Computed values

We ran DFT-r2SCAN on Ce₂WC₂ (space group P4₂/mnm, #136) and found that its resistivity times mean free path along worst axis is 114 ×10⁻¹⁶ Ω m².
When La₃MnAl₃Sn₂ (space group P6̄2m, #189) is calculated with DFT-r2SCAN, the largest spin moment within a sphere is 3.75 μB.
We ran DFT-r2SCAN on Sc₂Rh (space group Fddd, #70) and found that its plasma frequency is 2.64 eV, its rms Fermi velocity is 2.74 ×10⁵ m/s, its resistivity times mean free path is 20.5 ×10⁻¹⁶ Ω m², its lowest plasma frequency is 2.22 eV, its highest plasma frequency is 3.02 eV and its resistivity times mean free path along best axis is 16.4 ×10⁻¹⁶ Ω m².
We ran r²SCAN+rVV10 on Ca₂ICl₃ (space group C2/m, #12) and found that its electron mass within layers is 0.84 m_e, its electron density of states mass is 2.1 m_e, its effective density of conduction states at 300 K is 7.7e+19 per cm³, its distance to the next conduction band is 0.09 eV, its hole mass is 1.3 m_e and its hole mass within layers is 0.85 m_e.